First-principles data

At the DD-PBE0 level, the F dopant at the O site of amorphous In-Ga-O with cation ratio In:Ga = 3:1 (mean over sites) (remark: a learned potential made the glass; not checked against measurements) shows a reaction energy of filling the O vacancy (negative if favourable) (from ½F2, charge +2 when empty and +1 when filled, Fermi level at the conduction band minimum) of -4.33 eV. According to transition-state theory on ωB97M-V//r2SCAN+rVV10, (dimethylamino)dimethyl(octyl)silane adsorbed on amorphous Si3N4 with 4.3 NH2 and 4.3 NH per nm² (2.33 nm² cell) (remark: not checked against measurements; one patch of a glass that a learned potential made; the slab has a lower form) has a Arrhenius activation energy of molecular desorption (250 °C) of 1.12 eV, a log10 of the rate constant of molecular desorption in s⁻¹ (150 °C) of 6.9, a log10 of the rate constant of molecular desorption in s⁻¹ (250 °C) of 9.4, a log10 of the rate constant of molecular desorption in s⁻¹ (350 °C) of 11.1 and a log10 of the rate constant of molecular desorption in s⁻¹ (450 °C) of 12.3. At the transition-state theory with Eckart tunneling on PW6B95-D3(BJ)//ωB97X-D3(BJ) level, the gas-phase abstraction MoO2I2 + CH3 → MoO2I + CH3I (remark: not checked against measurements; part of the path wasn't followed, so the barrier may be higher) shows a log10 of the rate constant in cm³ molecule⁻¹ s⁻¹ (100 °C, high-pressure limit) of -14.6, a log10 of the rate constant in cm³ molecule⁻¹ s⁻¹ (200 °C, high-pressure limit) of -13.8, a log10 of the rate constant in cm³ molecule⁻¹ s⁻¹ (300 °C, high-pressure limit) of -13.5 and a log10 of the rate constant in cm³ molecule⁻¹ s⁻¹ (400 °C, high-pressure limit) of -13.3. According to HSE06 on r2SCAN geometries, an O atom (bonded to 1 In and 2 Ga; 2.70 Å from the defect) at an O vacancy (charge 0; the missing O was bonded to 4 Ga; nearest metals Ga at 1.8 Å, Ga at 2.1 Å, Ga at 2.3 Å, Ga at 2.3 Å and Ga at 3.2 Å) in non-crystalline In-Ga oxide of metal composition In:Ga = 1:2 (remark: such values missed their lab check; a learned potential made the glass) has a quadrupole coupling C_Q of ¹⁷O of 5.39 MHz. According to r2SCAN+rVV10, a substrate-free ZrO2 film 6 cation layers thick, cut parallel to the (001) plane of the monoclinic P21/c crystal (at +3% biaxial strain, bare) (remark: not checked against measurements; the k-mesh can miss a band edge) has an ionisation energy (mean of both faces) of 7.13 eV, an electron affinity (mean of both faces) of 3.14 eV and a computed band gap (counting any surface states) of 4.0 eV. According to HISS, oxygen vacancy point defect in non-crystalline In2O3 (mean over samples) (remark: a learned potential made the glass; not checked against measurements; some of its traps are shallow in r2SCAN, and may ionise in a larger cell) has a transition level below conduction band (+2/0, between each charge's most stable site) of -0.37 eV. At the LAK on r2SCAN geometries level, an O atom (bonded to 1 Ga and 3 Zn; 3.48 Å from the defect) at interstitial H (charge +1; as a hydroxyl; nearest metals Zn at 2.3 Å, Zn at 2.5 Å, In at 2.5 Å, In at 2.7 Å and In at 2.9 Å) in amorphous 5:1:6 indium-gallium-zinc oxide (remark: such values missed their lab check; a learned potential made the glass) shows a quadrupole coupling C_Q of ¹⁷O of -3.10 MHz. At the r2SCAN+rVV10 level, NEt3 adsorbed on diamond(100)-(2×1), with one H on each dimer atom (coverage 0.99 per nm², intact) shows a shortest nonbonded distance from adsorbate H to surface H of 2.27 Å, a largest change in C-H bond length on adsorption of -0.014 Å and a largest change in C-C bond length on adsorption of 0.011 Å. At the transition-state theory on r2SCAN+rVV10 level, the reaction [C5H4N]* + Ru(tmm)(CO)3 → [C5H4N]Ru(tmm)(CO)2* + CO (Ru(tmm)(CO)3 = tricarbonyl(trimethylenemethane)ruthenium) at a full inhibitor layer of pyridine (bound by pyridine → C5H4N* + ½ H2; 4.7 per nm²), less one molecule per cell, on clean Cu(111) surface (1.48 nm² cell, gas at 10 Pa) (remark: not checked against measurements; from a constrained structure, not a true saddle; with estimated vibrations) shows a log10 of the prefactor of the reaction from the adsorbed state in s⁻¹ (250 °C) of 13.0 and a log10 of the rate constant of the reaction from the adsorbed state in s⁻¹ (250 °C) of -17.4. At the HSE06-D3(BJ)//r2SCAN+rVV10 level, gaseous GaF2(C2H5) (remark: only r2SCAN+rVV10 has a lab check's verdict) shows a dimerisation energy (per dimer, negative if bound) of -1.71 eV. At the ωB97M-V/SMD//B3LYP-D4 with no outer waters level, the aqueous conversion of [TaO(C6H4O2)(OH)2(H2O)]⁻ (distorted octahedral, singlet, ligand bound by 2 phenolic O) to [TaO(C6H4O2)(OH)2]⁻ (square pyramidal, singlet, ligand bound by 2 phenolic O) (balanced by liquid water; ligand, in any protonation state: catecholate) (remark: not checked against measurements) shows a standard Gibbs energy change at 25 °C of 8.4 kJ/mol. According to RPBE//rev-vdW-DF2, the reaction MoCl* + H* → Mo* + HCl* on Mo/N-terminated β-Mo2N(001) has an activation barrier from the separately adsorbed reactants of 2.95 eV. At the rev-vdW-DF2 level, Ta(NH3)Br3 adsorbed on the N-terminated (10-11) surface of ε-TaN (remark: this method missed its lab check; some starts fell apart, so it may be short-lived) shows a formation energy (against Ta(s), HBr(g), NH3(g) and H2(g)) of -7.13 eV. According to PBE0-D3(BJ), the gas-phase reaction RuCp(allyl)(CO) + NH3 → RuCp(NH2)(CO) + propene (remark: not checked against measurements) has a reaction enthalpy at 298 K of 96.9 kJ/mol and a reaction entropy at 298 K and 1 bar of 44 J/(mol K). According to HSE06 on r2SCAN geometries, an O atom (bonded to 2 In and 1 Zn; 3.59 Å from the defect) at an O vacancy holding one H (charge -1; as H on metal; the missing O was bonded to 1 In, 2 Ga and 1 Zn; nearest metals Ga at 1.8 Å, Ga at 2.1 Å, In at 2.3 Å, Zn at 2.4 Å and In at 3.7 Å) in amorphous InGaZnO4 (remark: such values missed their lab check; a learned potential made the glass; metals trap two of the electrons, and in HSE06 such forms are almost never as stable as charge +1) has a quadrupole coupling C_Q of ¹⁷O of 5.16 MHz. At the r2SCAN level, cubic gallium(III) arsenide in No. 216 (in tension along [100], other stresses relaxed) shows a volume change (at 15% tensile strain) of 7.8 %, a volume change (at 17.5% tensile strain) of 9.5 %, a volume change (at 20% tensile strain) of 11.3 %, a volume change (at 22.5% tensile strain) of 13.0 %, a volume change (at 25% tensile strain) of 14.6 % and a volume change (at 27.5% tensile strain) of 16.0 %.